DFT results

crystal & space group & method & B$_{0}$ [GPa] \\
\hline
monoclinic AgZnF$_{4}$ & #14 & r2SCAN & 55 \\